Computed values

Task: estimate the r²SCAN result for MgHf2C (R-3m).
Answer: density of states within about 0.4 eV of the Fermi level 0.413 states/eV per atom

Task: estimate the WC result for CaZnSO (Pmm2).
Answer: energy of formation -1.62 eV/atom

Q: What does HISS+SOC give for a thin film exposing the (110) face of BrMgSbSe₂ (~11 Å thick, indexed on the ordered crystal's axes, outermost Br replaced by I)?
A: The ionization energy is 6.42 eV.

Q: What does WC give for a thin film exposing the (001) face of Co₄Fe₃ (parent-cubic {100} orientation, thickness of about 10 Å, with replacement of the outermost cobalt by manganese)?
A: The net moment is 2.74 μB/atom.

Q: What does HSE06 give for ZrNb3N4 (P-6m2)?
A: The density of states within about 0.2 eV of the Fermi level is 0.162 states/eV per atom.

Q: What does r²SCAN give for a neutral titanium-on-zirconium antisite (Ti_Zr) in a sheet of ordered Zr₀.₅Ti₀.₅I₂ (36 atoms/cell)?
A: The electron affinity is 4.02 eV.

Q: What does r²SCAN give for Au9CuAg2 (Cmmm)?
A: The volume is 17.0 Å³/atom.

Task: estimate the GGA-PBEsol result for the (10-10) surface of ZrTiN2 (P-3m1) (6.3 Å film).
Answer: calculated band gap 0.00 eV